r²SCAN run on non-crystalline In-Ga oxide of metal composition In:Ga = 2:1, O atom (bonded to 3 In and 1 Ga; 2.53 Å from the defect) at interstitial H (charge +1; as a hydroxyl; nearest metals In at 2.3 Å, In at 2.6 Å, In at 2.7 Å, In at 2.7 Å and Ga at 3.0 Å) (remark: not checked against measurements; a learned potential made the glass; without the cell's charged background, about 0.2 eV higher per unit of positive charge; with the core hole its sign may differ) finished: initial-state oxygen 1s core-electron binding energy minus its mean value in the film without defects = 0.47 eV, initial-state contribution to the O 1s binding energy shift, referenced to the same atom with no defect present = 0.08 eV
r²SCAN run on non-crystalline In-Zn oxide of metal composition In:Zn = 1:2, O atom (bonded to 3 In; 3.24 Å from the defect) at an O vacancy holding one H (charge +1; as H on metal; the missing O was bonded to 2 In and 2 Zn; nearest metals Zn at 1.9 Å, In at 2.3 Å, Zn at 2.6 Å, In at 2.7 Å and Zn at 3.1 Å) (remark: not checked against measurements; a learned potential made the glass; without the cell's charged background, about 0.2 eV higher per unit of positive charge; with the core hole its sign may differ) finished: initial-state oxygen 1s core-electron binding energy minus its mean value in the film without defects = -0.13 eV, initial-state contribution to the O 1s binding energy shift, referenced to the same atom with no defect present = 0.02 eV